With HSE06+D3(BJ), we obtain for WV2S2Se4 [P3m1] (spins alternating (11-20) planes) a magnetic moment per atom of 0.00 μ_B/atom. With PBEsol, we obtain for Rh$_{4}$NiPt$_{5}$ [P3m1] a mean density of states in a window of roughly ±0.2 eV centred on E$_{F}$ of 1.778 states/eV per atom, a spin polarisation near the Fermi level of -9.41 % and a largest local magnetic moment (spin contribution) of 0.874 μB. With vdW-DF, we obtain for Ba$_{2}$IrNiO$_{6}$ [Fm$\bar{3}$m] a largest local magnetic moment (spin contribution) of 1.662 μB. Calculations on MnPtCu$_{2}$ [P4/mmm] with PBEsol yield a crystal density of 12.12 g cm⁻³, an average nearest-neighbor distance of 2.631 Å, a unit cell dimension a of 3.733 Å, a length of lattice vector c of 3.708 Å and a mean distance d$_{avg}$ of the 12 nearest atoms from the Cu site of 2.634 Å. Calculations on Sr$_{2}$TiBiS$_{6}$ [R$\bar{3}$] with r2SCAN yield an average volume per atom of 24.6 Å^3/atom. With Stillinger-Weber (force field), we obtain for HgZn$_{2}$Cd$_{2}$STe$_{4}$ [P1] (P1 site ordering, fraction of unlike pairs = 50%) an average volume per atom of 29.5 Å^3/atom. With r2SCAN, we obtain for SrCu [R-3m] (+0.75% biaxial strain in the (0001) plane) a unit cell dimension a of 4.325 Å, a length of lattice vector c of 23.35 Å, a crystal density of 3.982 g cm⁻³, an average nearest-neighbor distance of 2.846 Å, a shortest Sr–neighbor distance in the first coordination shell of 3.195 Å and a maximum distance from Sr to its first-shell neighbors of 3.201 Å. Calculations on Ni$_{4}$AgCu [Amm2] with PBEsol yield a ΔE$_{f}$ of 0.18 eV atom⁻¹.